{"compound": "Sr3Cr2MoO9", "space_group": "P63/mmc", "method": "PBE+U", "average volume per atom [Å³ per atom]": 12.7}
{"compound": "ordered Hf0.25Zr0.5Ti0.25O2", "space_group": "Amm2", "method": "DFT-PBE", "average volume per atom [Å³ per atom]": 11.2}